r²SCAN-D4//PBE0-D3(BJ) gives the gas-phase reaction Zr(NMe2)3(OSiH3) → Zr(NMe2)3 + OSiH3 (remark: not checked against measurements) a bond dissociation enthalpy at 298 K of 541.7 kJ/mol. transition-state theory on rev-vdW-DF2//r²SCAN+rVV10 predicts that the reaction Hf(NEtMe)4 → C12H31HfN4* + H* (by C-H scission; Hf(NEtMe)4 = tetrakis(ethylmethylamido)hafnium) at a full inhibitor layer of 3-hexyne (bound by hexyne → C6H9* + ½ H2; 2.7 per nm²), less one molecule per cell, on clean (111) surface of copper (lateral cell area 1.48 nm², under 10 Pa of gas) (remark: not checked against measurements; a product has no bond to the surface, and might desorb; the inhibitors move aside, over an unknown barrier; with estimated vibrations) has a log10 of the reverse rate constant in s⁻¹ (250 °C) of 11.6. r²SCAN predicts that a lithium-for-aluminum substitution in NiAl (Pm-3m, cubic) (remark: not checked against measurements) has a solution energy (against bulk Li and bulk Al) of 1.12 eV. rev-vdW-DF2 predicts that MoH<sub>2</sub>* → MoH* + H* on the Si-terminated tetragonal MoSi<sub>2</sub>(112) surface (remark: the barrier may be too low, as DFT didn't follow the whole path) has a Mo-H distance in the transition state (breaking bond) of 2.39 Å, a magnitude of the transition state's imaginary frequency (rigid slab) of 317 cm-1, a net Bader charge on the adsorbate in the transition state of -0.65 e and a zero-point correction to the forward barrier of -0.03 eV. GGA-PBEsol gives randomly distributed substitutional P on Co sites in Co (P6<sub>3</sub>/mmc, hexagonal) (concentration of 3.1 per 100 lattice sites, magnetic moments initialized parallel) a mean size of an atom's magnetic moment of 1.47 μB and a largest size of an atom's magnetic moment of 1.59 μB. ωB97X-D3(BJ) predicts that gaseous SnCl2(PMe3)⁻ (doublet, anion of: dichloro(trimethylphosphine)tin) has a shortest Sn-Cl distance (center to ligand) of 2.684 Å, a longest Sn-Cl distance (center to ligand) of 2.897 Å, a Sn-P distance of 2.618 Å, a Cl-Sn-Cl angle of 155 degrees, a smallest Cl-Sn-P angle of 72 degrees and a largest Cl-Sn-P angle of 83 degrees. LAK on r²SCAN geometries gives an In atom (neighbours O at 2.09, 2.10, 2.12, 2.14 and 2.18 Å; nearest metal Zn at 2.94 Å; 5.31 Å from the defect) at an O vacancy holding one H (charge 0; as H on metal; the missing O was bonded to 3 In and 1 Zn; nearest metals In at 1.8 Å, Zn at 2.2 Å, In at 2.5 Å, In at 2.7 Å and In at 2.8 Å) in InGaZnO<sub>4</sub> (amorphous, low density, 5.53 g/cm³) (remark: not checked against measurements; a learned potential made the glass; it may ionize in a larger cell; the isotropic part lacks core polarization; this form is never the stable one in HSE06) an isotropic ¹¹⁵In hyperfine coupling of 126 MHz, a principal ¹¹⁵In hyperfine value (smallest in size) of 122 MHz, a principal ¹¹⁵In hyperfine value (middle in size) of 122 MHz and a principal ¹¹⁵In hyperfine value (largest in size) of 135 MHz. HSE06 on r²SCAN+rVV10 geometries gives a free-standing ZrO<sub>2</sub> slab (parent phase: tetragonal P42/nmc, orientation: (110), cation layers: 6) (clean surfaces, relaxed under symmetry constraints at biaxial strain ε = +3%, indices of the 3.6 × 3.6 × 5.2 Å bulk cell) (remark: this method missed its lab check; keeps its phase only while its symmetry is held; the k-mesh can miss a band edge) an ionisation energy (from the bulk band edge, mean of both faces) of 8.53 eV. detailed balance with unit sticking on RPBE//rev-vdW-DF2 gives TaF<sub>5</sub> adspecies on the Al termination of Al<sub>3</sub>Ta(110) (remark: the same calculation in rev-vdW-DF2 missed its lab check on binding energies) a log10 of the desorption rate constant in s⁻¹ (200 °C) of 9.5, a log10 of the desorption rate constant in s⁻¹ (300 °C) of 11.0 and a log10 of the desorption rate constant in s⁻¹ (400 °C) of 12.0. ωB97M-V/SMD//B3LYP-D4 with 12 explicit outer waters and a learned potential's vibrations gives the aqueous conversion of [TaF(OH)4(H2O)] (octahedral, singlet) to [TaOF(OH)2(H2O)2] (octahedral, singlet) (balanced with H2O(l)) (remark: not checked against measurements; unsure by about 10 kJ/mol) a standard Gibbs energy change at 25 °C of 1.0 kJ/mol. HSE predicts that a selenium-vacancy complex in diamond-cubic Ge (at the lowest point of the migration energy curve) (remark: the same calculation in r2SCAN missed its lab check) has a relaxation volume (charge -2, Fermi level at the valence band top) of -11.5 Å³ and a relaxation volume (charge -2, Fermi level at the conduction band bottom) of -27.7 Å³. optB88-vdW//rev-vdW-DF2 predicts that H<sub>2</sub>* → 2 H* on Si-terminated PtSi(011) (b < a < c setting) (remark: not checked against measurements) has a reaction energy (each species adsorbed separately) of -1.20 eV.